Simulation summary

Formula, Symmetry, Theory, Volume [Å3/atom]
tetragonal Zr4TiIn5, P4/mmm, r2SCAN, 21.4
orthorhombic Rb2LiLuSb2, Ibam, r2SCAN+rVV10, 35.5
tetragonal PdCu4Zn15, P4/mmm, r2SCAN, 13.2
Sr2Au7Bi, P-4m2, r2SCAN, 23.8